Task: estimate the PBEsol ΔSCF on r²SCAN+rVV10 geometries result for a C atom (in C3H6O2; bonded to 3 H and C) of reacted EtCOOH (turned into C4H9O2 (with CH3 from the slab, on Si)) on α-cristobalite SiO2(101) slab terminated by 2.4 Me3SiO and 2.4 OH groups per nm² of surface (0.61 nm⁻² coverage) (remark: its lab check passed, but had no case like this; one of several forms of this termination; other products may be lower).
Answer: core-level C 1s binding energy (from the vacuum level of the adsorbate-free surface, calibrated to one measured line) 289.11 eV

Q: What does r2SCAN meta-GGA give for Ru_i diffusion in tetragonal GeO2 (path: the lowest for long-range travel along one line, charge +2) (remark: a rival form or path lies close; not checked against measurements)?
A: The migration volume (positive if pressure raises the barrier) is 4.8 Å³, the slope of the migration barrier with tensile biaxial strain in the (001) plane is 3 meV/%, the slope of the migration barrier with tensile strain under uniaxial stress along [100] (minimum over orientations) is -58 meV/% and the slope of the migration barrier with tensile strain under uniaxial stress along [100] (maximum over orientations) is 60 meV/%.

Task: estimate the rev-vdW-DF2//r²SCAN+rVV10 result for MoO2Cl2 adsorbed on a full inhibitor layer of aniline (bound by aniline + OH* → C6H6N* + H2O; 4.3 per nm²) on OH-terminated amorphous InGaZnO4 (6.9 OH nm⁻²) (surface cell area 1.16 nm²) (remark: not checked against measurements; one patch of a glass that a learned potential made; the slab has a lower form).
Answer: molecular adsorption energy (negative if bound) -0.50 eV

Q: What does r2SCAN meta-GGA give for a Ga atom (neighbours O at 1.82, 1.84, 1.87 and 1.93 Å; nearest metal Zn at 2.98 Å; 4.17 Å from the defect) at an O vacancy (charge +1; the missing O was bonded to 1 In, 1 Ga and 1 Zn; nearest metals Ga at 1.7 Å, In at 2.1 Å, Zn at 2.4 Å, In at 3.5 Å and In at 3.5 Å) in amorphous In-Ga-Zn oxide (In:Ga:Zn = 1:1:4) (remark: not checked against measurements; a learned potential made the glass; it may ionize in a larger cell; this method's Ga and In couplings were 30 to 70% too small in two measured radicals; the isotropic part lacks core polarization; this form is never the stable one in HSE06)?
A: The isotropic ⁶⁹Ga hyperfine coupling is 62.2 MHz, the principal ⁶⁹Ga hyperfine value (smallest in size) is 59.7 MHz, the principal ⁶⁹Ga hyperfine value (middle in size) is 59.8 MHz and the principal ⁶⁹Ga hyperfine value (largest in size) is 67.0 MHz.

Task: estimate the DFT-LDA result for a parallel bilayer of MoSe2 on WSe2 midway between AbA BcB and AbA CaC stacking (stacking labeled bottom to top, anions in uppercase, strained to a common lattice constant, applied out-of-plane field D/ε0, positive upward, fixed atomic positions) (remark: not checked against measurements).
Answer: energy relative to AbA BcB stacking at 2 V/nm 19.54 meV per unit cell

Task: estimate the transition-state theory on ωB97M-V//r²SCAN+rVV10 result for the reaction Mo(CO)6 → MoC6O6(NH2)* (in which the surface's Si-N bond parts, with what it took from the surface in brackets) at a full inhibitor layer of butanoic acid (bound by nPrCOOH + NH2* → C4H7O2* + NH3; 4.3 per nm²) on amorphous Si3N4 with surface densities of 4.3 NH2 and 4.3 NH per nm² (1.16 nm² surface unit cell, gas-phase pressure of 10 Pa) (remark: not checked against measurements; an unconfirmed saddle; its edge-sharing tetrahedra may be unusually reactive; one patch of a glass that a learned potential made; the slab has a lower form; with estimated vibrations).
Answer: log10 of the rate constant of the reaction from the adsorbed state in s⁻¹ (250 °C) -12.1

Q: What does RPBE give for a Co self-adatom on Co(0001) with 25 at.% Sn in the outermost layer (remark: the added element's arrangement is assumed)?
A: The energy change on exchange with a surface atom is -1.053 eV.

Task: estimate the r2SCAN meta-GGA result for the Σ77 (8-23)[11-2] symmetric tilt grain boundary in bcc W.
Answer: radius of the largest interstitial hole, to the nearest nucleus 2.31 Å

Task: estimate the BEEF-vdW on rescaled rev-vdW-DF2 geometries result for outward diffusion of C at the Al-terminated RuAl(100) surface (1.4 C atoms/nm², from its most stable site 2.15 to 4.3 Å deep to that up to 2.15 Å deep) (remark: not checked against measurements).
Answer: overall barrier (without zero-point energy) 2.06 eV

Task: estimate the r²SCAN-D4//ωB97X-D3(BJ) result for the formation of SiF3 and H2 from SiHF3 and a free H atom via gas-phase abstraction (remark: the same calculation in ωB97M-V missed its lab check on activation energies).
Answer: activation enthalpy at 298 K (from separated reactants, doublet path) 2.1 kJ/mol

Q: What does DFT (PBEsol) give for Fe_5 cluster on the clean Ti-terminated TiN(111) surface (lowest-energy 2D structure, lying flat) (remark: the slab's magnetism may be an artefact; its magnetic state differs between methods)?
A: The shortest Fe-Fe distance within the cluster is 2.27 Å, the shortest distance to a surface Ti atom is 2.33 Å, the net Bader charge on the cluster is -2.58 e, the net Hirshfeld spin moment on the cluster is 11.1 μB and the adhesion energy against the free cluster frozen in this shape (positive if bound) is 13.22 eV.

Q: What does rev-vdW-DF2 give for the reaction Mo(C6H6)2* + O* → Mo(cyclo[CCHCHCHCHCH])(C6H6)* + OH* on Mo(110) (remark: this method missed its lab check)?
A: The activation barrier from the separately adsorbed reactants is 1.35 eV.